compound & space group & functional & remark & ΔE$_{mix}$ vs. Cm In$_{3}$Ga$_{2}$P$_{3}$As$_{2}$ and Cm Al$_{3}$Ga$_{2}$P$_{3}$As$_{2}$ [meV per atom] \\
\hline
monoclinic ordered Al$_{0.4}$In$_{0.2}$Ga$_{0.4}$P$_{0.6}$As$_{0.4}$ & Cm & PBE & - & 5.880 \\
AlIn2Ga2P3As2 & Cm & B3LYP & doubtful: it includes the strain energy of another functional's geometry & 6.629 \\